DFT results

Formula	Symmetry	Case	Theory	Remark	Result
Sc$_{4}$Pt$_{2}$PdCu	R$\bar{3}$m	-	r2SCAN+SOC	-	density of states within about 0.4 eV of the Fermi energy 0.583 states/eV per atom
Pt$_{2}$ZnGa$_{2}$	P$\bar{3}$m1	-	DFT (r2SCAN)	-	density of states within about 0.4 eV of the Fermi energy 0.282 states/eV per atom
CuNi$_{2}$TeO$_{6}$	R3	neutral V$_\text{Ni}$ (site 2 of 2), 40-atom supercell	PBEsol+U	-	density of states within about 0.4 eV of the Fermi energy 0.192 states/eV per atom; near-E$_{F}$ spin polarization 16.76 %; cell spin magnetic moment 4.346 μB; max. atomic spin moment m$_{s}$ 1.735 μB
MoWCoNi$_{2}$Si$_{4}$	Cm	-	DFT (PBEsol)	-	density of states within about 0.4 eV of the Fermi energy 0.522 states/eV per atom; VRH shear modulus G 71.17 GPa; Hill Young's modulus E$_{H}$ 190.5 GPa; maximum phonon frequency at Γ (simulation cell) 386.1 cm⁻¹; energy of mixing ΔE$_{mix}$ (reference states: W$_{2}$CoNi$_{2}$Si$_{4}$ and Mo$_{2}$CoNi$_{2}$Si$_{4}$, both in space group Imm2) 0.374 meV per atom; Poisson's ratio (Hill) 0.338
Nb2Ni3Si	P63/mmc	neutral Nb-on-Ni antisite, 36-atom cell	hybrid DFT (HSE06)	-	density of states within about 0.4 eV of the Fermi energy 0.814 states/eV per atom
AuAg	P$\bar{3}$m1	neutral He$_\text{i}$, 36-atom supercell	DFT (r2SCAN)	doubtful	density of states within about 0.4 eV of the Fermi energy 0.305 states/eV per atom
CoPtNi$_{3}$	I4mm	neutral Co$_\text{Ni}$ (next to 4 Co and 8 Ni), 25-atom supercell	DFT (PBEsol)	-	density of states within about 0.4 eV of the Fermi energy 1.336 states/eV per atom; near-E$_{F}$ spin polarization -54.07 %; cell spin magnetic moment 20.26 μB; max. atomic spin moment m$_{s}$ 1.803 μB
La$_{2}$YSb$_{2}$	P4/mbm	Sn$_\text{Sb}$, 1-in-16 replacement	DFT (PBEsol)	-	density of states within about 0.4 eV of the Fermi energy 0.896 states/eV per atom
SrRh2Sn2	P4/nmm	neutral Sr vacancy, 30-atom cell	DFT (r2SCAN)	-	density of states within about 0.4 eV of the Fermi energy 0.516 states/eV per atom
1T-NbS2	P-3m1	-	HSE12	-	density of states within about 0.4 eV of the Fermi energy 0.403 states/eV per atom
Y$_{3}$ScIn$_{4}$	P4/mmm	neutral V$_\text{In}$ (8-fold site), 32-atom supercell	r2SCAN+SOC	-	density of states within about 0.4 eV of the Fermi energy 0.623 states/eV per atom
Y4PtSe2S	P2/m	neutral Pt vacancy, 32-atom cell	DFT (r2SCAN)	-	density of states within about 0.4 eV of the Fermi energy 0.534 states/eV per atom
Ge6Si5C	Pm	As substituting for Si (site 2 of 5), 1 in 10	DFT (r2SCAN)	-	density of states within about 0.4 eV of the Fermi energy 0.133 states/eV per atom
ordered Hf$_{0.75}$Ti$_{0.25}$Ir$_{3}$	P4/mmm	neutral V$_\text{Hf}$ (site 2 of 2), 32-atom supercell	DFT (PBEsol)	-	density of states within about 0.4 eV of the Fermi energy 0.803 states/eV per atom
VMoMn$_{4}$	F$\bar{4}$3m	Ti$_\text{Mn}$, 1-in-16 replacement	DFT (r2SCAN)	-	density of states within about 0.4 eV of the Fermi energy 1.353 states/eV per atom
Sc6Te3SeS2	C2/m	Cl substituting for S, 25% Cl	DFT (r2SCAN)	-	density of states within about 0.4 eV of the Fermi energy 0.439 states/eV per atom